First-principles data

Ba2Pt3CuSn4 (P-4m2, No. 115), +3% uniaxial strain along [001] | r2SCAN meta-GGA | density of states within about 0.2 eV of the Fermi level 0.495 states/eV per atom | energy relative to the unstrained cell 5.293 meV/atom | uniaxial stress, positive in tension 2.222 GPa
Sc4BiSe3 (Pmmm), -1.2% uniaxial strain along [010] | DFT (PBEsol) | density of states within about 0.2 eV of the Fermi level 0.542 states/eV per atom | energy relative to the unstrained cell 1.949 meV/atom | uniaxial stress, positive in tension -2.387 GPa
TiWAlC (P-3m1) | DFT-LDA | density of states within about 0.2 eV of the Fermi level 0.333 states/eV per atom
Ca5In4Sn (P4/mmm, No. 123) | HSE06 hybrid DFT | density of states within about 0.2 eV of the Fermi level 0.409 states/eV per atom
CeBiTe (P4/nmm, No. 129) | DFT (PBEsol) (remark: doubtful) | density of states within about 0.2 eV of the Fermi level 3.327 states/eV per atom
NbWGe2Si2 (C2/m, No. 12), at 2.5 GPa | DFT (PBEsol) | density of states within about 0.2 eV of the Fermi level 0.257 states/eV per atom
β-brass (CuZn) (Pm-3m, No. 221) | DFT-LDA | density of states within about 0.2 eV of the Fermi level 0.244 states/eV per atom | mean Fermi velocity 13.63 10⁵ m/s
GeSi8C (R3m, No. 160) | DFT-LDA | density of states within about 0.2 eV of the Fermi level 0.068 states/eV per atom
Sr2Rh2GeSi (P4mm, No. 99) | vdW-DF3-opt1 (remark: doubtful: it relaxed to a cell whose proportions differ from the given one's by over 8%) | density of states within about 0.2 eV of the Fermi level 0.557 states/eV per atom
Y2TaNbSi2 (P-4m2) | HSE03 | density of states within about 0.2 eV of the Fermi level 0.938 states/eV per atom
bcc Nb, -0.8% biaxial strain in the (110) plane | DFT (PBEsol) | density of states within about 0.2 eV of the Fermi level 1.514 states/eV per atom | mean Fermi velocity 5.632 10⁵ m/s | energy relative to the unstrained cell 1.427 meV/atom | mean in-plane stress, positive in tension -1.437 GPa
Ti2PtTe6 (C2/m, No. 12), at 6 GPa | r²SCAN+rVV10 | density of states within about 0.2 eV of the Fermi level 0.518 states/eV per atom
CoAl5 (P4/mmm, No. 123), on the lattice of AgAl5 | MS2 | density of states within about 0.2 eV of the Fermi level 0.428 states/eV per atom
TaAg (P4/mmm) | OFR2 | density of states within about 0.2 eV of the Fermi level 0.906 states/eV per atom | mean Fermi velocity 5.475 10⁵ m/s
MoNi4 (I4/m, No. 87) | SCAN+rVV10 | density of states within about 0.2 eV of the Fermi level 0.972 states/eV per atom
LuAuAg (I4mm, No. 107) | HSE06 hybrid DFT | density of states within about 0.2 eV of the Fermi level 0.277 states/eV per atom | mean Fermi velocity 8.019 10⁵ m/s | shear modulus (Hill average) 42.80 GPa | Young's modulus (Hill average) 111.8 GPa | elastic constant C11 124.0 GPa | elastic constant C12 86.12 GPa
Pd7Ge (Fm-3m, No. 225) | N12-SX | density of states within about 0.2 eV of the Fermi level 0.713 states/eV per atom
BaNpO3 (Pm-3m) | HSE06 hybrid DFT (remark: doubtful) | density of states within about 0.2 eV of the Fermi level 0.594 states/eV per atom | spin polarisation near the Fermi level 100 %
V5IrSi2 (P-4m2, No. 115) | WC | density of states within about 0.2 eV of the Fermi level 0.670 states/eV per atom
Au2InSb (P4/mmm, No. 123) | rMS-RPBEl | density of states within about 0.2 eV of the Fermi level 0.376 states/eV per atom | mean Fermi velocity 10.76 10⁵ m/s
Fe5Ir4 (I4/mmm, No. 139), +1.2% shear strain between [110] and [001] | HSE06 hybrid DFT (remark: not the ground state) | density of states within about 0.2 eV of the Fermi level 0.417 states/eV per atom | spin polarisation near the Fermi level 9.25 % | largest spin moment on one atom 3.251 μB
Nb2Pd4InGa (Pmmm, No. 47), +4.5% shear strain between [001] and [100] | HSE06 hybrid DFT | density of states within about 0.2 eV of the Fermi level 0.507 states/eV per atom | energy relative to the unstrained cell 9.433 meV/atom | shear stress 4.176 GPa
Ni6IrPt (P4/mmm, No. 123) | DFT-LDA | density of states within about 0.2 eV of the Fermi level 1.792 states/eV per atom | spin polarisation near the Fermi level -18.39 % | largest spin moment on one atom 0.462 μB
Ga2S2Te (Immm, No. 71) | TM | density of states within about 0.2 eV of the Fermi level 0.192 states/eV per atom